{"formula": "amorphous In-Ga-Zn-O (In:Ga:Zn = 1:3:2)", "case": "Ga atom (neighbours O at 1.85, 1.95, 2.05 and 2.07 Å; H at 1.55 Å; nearest metal Ga at 3.06 Å; 1.55 Å from the defect) at interstitial H (charge -1; as H on metal; nearest metals Ga at 1.5 Å, Zn at 2.6 Å, Ga at 3.0 Å, Ga at 3.0 Å and Ga at 3.1 Å)", "xc": "r2SCAN ΔSCF", "remark": "not checked against measurements; a learned potential made the glass; usually not the lowest form at this charge; without the cell's charged background, about 0.2 eV higher per unit of positive charge", "XPS chemical shift ΔEb of the Ga 2p level relative to its mean in the defect-free film [eV]": -0.35}
{"formula": "C₂H₆ on a β-Si₃N₄(0001) substrate with OH and NH areal densities of 6.0 and 6.0 nm⁻², respectively", "case": "non-dissociative adsorption, θ = 0.67 nm⁻²", "xc": "HSE06-D3//r2SCAN+rVV10", "remark": "not checked against measurements; the surface is metastable, as it has a lower form", "ΔE_ads (negative means binding) [eV]": -0.26}
{"formula": "AlMe2Cl adsorbed on hydroxylated wurtzite ZnO(0001), with 5.6 bridging OH per nm²", "case": "coverage 0.92 per nm², intact", "xc": "HSE06-D3//r2SCAN+rVV10", "remark": "not checked against measurements; the slab has an unscreened polarization field; at best metastable, as a reacted form is lower in r2SCAN+rVV10; a bond of the surface opens", "Ead with ½ E([AlMe2Cl]2) as the gas-phase reference [eV]": -2.61}
{"formula": "cleavage of the C₂F₃–CF₂ bond in gas-phase CF₂CFCF₂", "case": "parent molecule: pentafluoroallyl radical", "xc": "B2GP-PLYP-D3(BJ)//ωB97X-D3(BJ)", "remark": "not checked against measurements", "bond cleavage energy at 0 K [eV]": 3.29}
{"formula": "organosilicate glass (SiCOH) with 25% of its bridges as Si-CH₂-Si (Si₃₂C₁₆O₄₈H₃₂ model)", "case": "reaction Si-O + H2 → Si-H + H-O of one molecule with one Si-O bond, at one 1.63 Å bond picked for a low transition state, with the attacked Si bonded to 3 O and 1 C, and the leaving O to 2 Si at an angle of 138° to the bond, before the molecule comes", "xc": "r2SCAN+rVV10", "remark": "the glass is a bond-switching model", "net atomic charge on the attacked Si (Bader) [e]": 3.14, "atoms-in-molecules (AIM) net charge of the leaving oxygen [e]": -1.64}
{"formula": "elementary step RhO(acac)* → O* + Rh(acac)* over Rh(211)", "case": "acac: acetylacetonate", "xc": "r2SCAN+rVV10//rev-vdW-DF2", "remark": "the same calculation in rev-vdW-DF2 missed its lab check; the slab's lower magnetic state isn't used", "Ea from the adsorbed reactant [eV]": 0.54}
{"formula": "CO* → C* + O* on CO-precovered Ru(0001) (5.9 CO/nm²)", "case": "simulation cell of 1.02 nm² in the surface plane", "xc": "harmonic transition-state theory on rev-vdW-DF2", "remark": "this method missed its lab check on clean surfaces' barriers", "log10 of the forward rate coefficient in s⁻¹ at 200 °C": -8.8, "log10 of the forward rate coefficient in s⁻¹ at 300 °C": -5.2, "log10 of the forward rate coefficient in s⁻¹ at 400 °C": -2.6, "common logarithm of the rate constant of the back reaction in s⁻¹ per site, at 300 °C and unit coverages": -4.8}
{"formula": "superlattice of alternating (111) layers of perovskite SrTiO₃ and CaTiO₃", "case": "2/2 cation-layer repeat, stress σ = 0, SG P1, axes apc ≤ bpc ≤ cpc", "xc": "r2SCAN+rVV10", "remark": "not checked against measurements", "a [angstrom]": 3.849, "b [angstrom]": 3.858, "length of lattice vector c [angstrom]": 3.858, "formula-unit volume [Å3]": 57.28, "average bond angle at anions shared by neighboring octahedra [°]": 161.8, "max. cell-angle deviation from 90° [°]": 0.1}
{"formula": "an O vacancy in amorphous InGaZnO4 of low density (4.75 g/cm³)", "case": "168-atom sample no. 2", "xc": "r2SCAN", "remark": "a learned potential made the glass; not checked against measurements", "average relative energy across all O sites, each only locally relaxed, with the most stable configuration found as zero, charge +2 [eV]": 1.91, "SD of the energy distribution over all O sites, charge +2, each site only locally relaxed [eV]": 0.74}
{"formula": "I atom transfer from adsorbed SiFI₃ to the Si-terminated (112) surface of tetragonal MoSi₂, leaving SiFI₂*", "xc": "harmonic transition-state theory on optB88-vdW//rev-vdW-DF2", "remark": "the same calculation in rev-vdW-DF2 missed its lab check on barriers", "common logarithm of the rate constant of the back reaction in s⁻¹ per site, at 300 °C and unit coverages": 9.3, "reactive sticking coefficient at 300 °C (log10)": 0.0}
{"formula": "hydroxylated m-HfO₂(001) [7.6 bridging OH nm⁻², 0.9 OH nm⁻² → Cl]", "case": "lateral cell area of 1.05 nm²", "xc": "r2SCAN+rVV10", "remark": "from a provisional projection", "Cl-Hf ICOHP (avg.), added Cl attached to 2 Hf [eV]": -3.02, "avg. Cl-Hf bond order from ICOBI, added Cl on 2 Hf": 0.45}
{"formula": "PdPb2", "sg": "I4/mcm", "case": "r2SCAN structure", "xc": "r2SCAN + SOC", "ballistic-limit conductance per cross-sectional area, current crossing the (001) plane [×10¹⁵ S/m²]": 0.477, "ballistic-limit conductance per cross-sectional area, current crossing the (100) plane [×10¹⁵ S/m²]": 0.542, "ballistic-limit conductance per cross-sectional area, current crossing the (110) plane [×10¹⁵ S/m²]": 0.533, "ballistic-limit conductance per cross-sectional area, current crossing the (101) plane [×10¹⁵ S/m²]": 0.519, "ballistic-limit conductance per cross-sectional area, current crossing the (111) plane [×10¹⁵ S/m²]": 0.519}
{"formula": "gaseous OsI⁺", "case": "quintet, cation of: osmium monoiodide", "xc": "ωB97X-D3(BJ)", "ZPE correction [eV]": 0.017, "vibrational frequency (harmonic) [1/cm]": 271}
{"formula": "reaction Ni(iPr-dad)2(g) + 1/2 Si2H6(g) → NiSi(s) + 10/3 CH3CHCH2(g) + 2 CH3CN(g) + 2 HCN(g) + 7/2 H2(g)", "case": "iPr-dad: 1,4-diisopropyl-1,4-diazabutadiene", "xc": "ωB97M-V with measured sublimation enthalpies and rev-vdW-DF2's formation energy of the solid", "remark": "this method missed its lab check", "ΔrH(298 K) [eV]": 3.61}
{"formula": "vacancy of W in free-standing monolayer WSSe (Janus 2H)", "xc": "r2SCAN+rVV10", "remark": "not checked against measurements", "formation enthalpy of the neutral defect with respect to bcc W [eV]": 5.95}
{"formula": "the aqueous cleavage of the Ge-H bond of GeH(GeH3)F-H (a cluster model of germanium) by F⁻", "case": "3 further explicit waters, etchant at 1 mol/L, associative path", "xc": "PBE0-D3(BJ)/SMD//B3LYP-D4", "remark": "this method missed its lab check; a lower path may exist; ωB97M-V's barriers for Ge and SiGe are far above those from measured etch rates", "ΔG‡(25 °C, largest rise from reactants or any earlier minimum) [kJ mol⁻¹]": 154.8, "log10 of the reaction rate per bond in 1/s from the Eyring equation at 25 °C with 1 M etchant": -14.3}
{"formula": "Ti(C6H6)2 adsorbed on N/Ti-terminated TiN(100)", "xc": "r2SCAN+rVV10//rev-vdW-DF2", "remark": "the same calculation in rev-vdW-DF2 missed its lab check on binding energies", "harmonic Gibbs free energy of adsorption at 10 Pa and 200 °C [eV]": 0.14, "harmonic Gibbs free energy of adsorption at 10 Pa and 300 °C [eV]": 0.40, "harmonic Gibbs free energy of adsorption at 10 Pa and 400 °C [eV]": 0.65}
{"formula": "amorphous In-Ga-Zn-O (In:Ga:Zn = 5:1:3)", "case": "Zn atom (bonded to 5 O at 1.98 to 2.30 Å), non-defective cell, melt-quench realization 2", "xc": "LAK on r2SCAN geometries", "remark": "such values missed their lab check; a learned potential made the glass", "⁶⁷Zn C_Q [MHz]": 8.2}
{"formula": "antipolar orthorhombic (Pbca) ZrO2 with Sr on 6.25% of the cation sites and compensating vacancies on 3.12% of the O sites, with the dopants filling adjacent cation planes in turn, normal to the polar phase's c axis", "case": "stress-free, Zr30Sr2O62 cell", "xc": "HSE06 on r2SCAN+rVV10 geometries", "remark": "not checked against measurements", "calculated band-gap energy (counting any defect levels) [eV]": 5.22}
{"formula": "bare (110) face of tungsten", "case": "reaction Mo(NtBu)2(NMe2)2 → Mo(NtBu)2(NMe2)* + NMe2* (Mo(NtBu)2(NMe2)2 = bis(tert-butylimido)bis(dimethylamido)molybdenum) at a full inhibitor layer of butanal (bound by butanal → C4H7O* + ½ H2; 4.0 per nm²), lateral cell area: 1.48 nm²", "xc": "r2SCAN+rVV10", "remark": "not checked against measurements; a structure isn't fully relaxed; from a constrained structure, not a true saddle; the inhibitors move aside, over an unknown barrier", "apparent activation energy relative to the separated reactants [eV]": 3.96, "surface reaction barrier starting from the adsorbed state [eV]": 4.69, "ΔETS, inhibited minus uninhibited surface, each at its best site [eV]": 9.40}
{"formula": "gas-phase dissociation SiCl2(NMe2)⁺ → SiCl(NMe2)⁺ + Cl", "xc": "ωB97M-V//ωB97X-D3(BJ)", "remark": "not checked against measurements", "reaction energy for dissociation at 0 K [eV]": 4.66}
{"formula": "Sn6/Ta(110)", "case": "energetically preferred flat adsorption geometry", "xc": "r2SCAN+rVV10", "d_min(Sn-Sn) in the cluster [angstrom]": 2.96, "d_min to surface Ta [angstrom]": 2.80, "Bader charge transfer from the cluster to the support (positive when the cluster loses electrons) [e]": -1.63, "net spin magnetisation of the cluster by Hirshfeld partitioning [Bohr magnetons]": 0.0, "E_adh, frozen free-cluster reference (positive = bound) [eV]": 16.70}
{"formula": "single gas-phase pair of neutral In and Pb atoms", "case": "zero of energy at infinitely separated atoms, lowest electronic state obtained", "xc": "scalar-relativistic r2SCAN", "remark": "not checked against measurements", "potential energy of interaction with the atoms 0.9 Å apart [eV]": 544.5, "potential energy of interaction with the atoms 1 Å apart [eV]": 347.9, "potential energy of interaction with the atoms 1.1 Å apart [eV]": 224.6}
{"formula": "one adsorbed Si atom on the bare (101̄0) surface of AlN", "xc": "transition-state theory on r2SCAN+rVV10", "remark": "this method missed its lab check on barriers", "hopping rate per path in the second easiest direction at 25 °C [s⁻¹]": 1e-20, "hopping rate per path in the second easiest direction at 100 °C [s⁻¹]": 4.5e-14, "hopping rate per path in the second easiest direction at 250 °C [s⁻¹]": 1.8e-06, "hopping rate per path in the second easiest direction at 400 °C [s⁻¹]": 0.029}